Calculated properties

| formula | symmetry | case | theory | remark | result |
|---|---|---|---|---|---|
| ZrTi3N | Pm-3m | neutral Zr-on-Ti antisite, 40-atom cell | r2SCAN | - | electronic density of states near the Fermi level (within about 0.4 eV) 0.922 states/eV per atom |
| Ti3AgS6 | R-3 | (11-20) surface, 11.7 Å film | HSE06 | - | theoretical electronic band gap 0.0 eV |
| IrNiSi | F-43m, cubic | (110)-oriented surface, film thickness 15.4 Å | r2SCAN | - | mean nearest-neighbour distance 2.340 Å; film thickness t from the outermost nuclear positions 13.45 Å; smallest interatomic separation 2.314 Å |
| Al3Ga5P4As4 | P-1, triclinic | - | LDA | doubtful: it includes the strain energy of another functional's geometry | formation energy referenced to the C2/m phases of Al2PAs and Ga2PAs 15.86 meV per atom |
| CoPt3Ni3 | R3m, rhombohedral | (11-20)-oriented surface, film thickness 4.0 Å | EAM (force field) | - | surface energy σ 2.5 J/m² |
| TiSn2TaSe8 | C2/m, monoclinic | - | r2SCAN+D3(BJ) | - | lattice parameter a 25.53 Å; unit-cell edge length b 3.678 Å; unit-cell parameter c 6.376 Å |
| Mg4TaNbO9 | P3c1, trigonal | - | DD-r2SCANH | - | theoretical electronic band gap 6.7 eV |
| SrCuInSe3 | Cmcm | - | r2SCAN | - | theoretical electronic band gap 0.4 eV |
| Y2LuAlO6 | R-3 | neutral H interstitial, 30-atom cell, from the pure elements | SevenNet-l3i5 (machine-learned potential) | - | E_form 1.6 eV |
| Ni2Cu3Al4In | Cm, monoclinic | - | r2SCAN | - | atomic volume 14 Å^3/atom |
| Sc6TaO12 | R-3, rhombohedral | (10-11)-oriented surface, film thickness 11.8 Å | SevenNet-l3i5 (machine-learned potential) | doubtful: the cells may differ in a second way, such as a distortion that only some of them made, so their differences needn't come from the stated change | surface energy σ 1.0 J/m² |
| TiAl2 | Pmmn, orthorhombic | (010)-oriented surface, film thickness 3.7 Å | PBEsol | - | surface energy σ 1.7 J/m² |
| NbRh2Zn | I4/mmm, tetragonal | (100)-oriented surface, film thickness 8.1 Å | r2SCAN+D3(BJ)-ATM | - | electron work function 4.5 eV |
| Ti2CrIr | P4/mmm, tetragonal | - | PBEsol | - | electronic density of states near the Fermi level (within about 0.4 eV) 0.825 states/eV per atom |
| Hf2Sn2S5Se3 | P3m1 | In substituting for Sn (next to 3 S and 3 Se), 1 in 6 | r2SCAN+D3(BJ) | - | lattice parameter a 3.684 Å; unit-cell parameter c 24.26 Å; average distance from the dopant site to its 6 nearest neighbors 2.678 Å; change in average atomic volume -0.080 % |
| Pd7Te | Fm-3m, cubic | - | rMS-RPBEl | - | electronic density of states near the Fermi level (within about 0.4 eV) 1.215 states/eV per atom |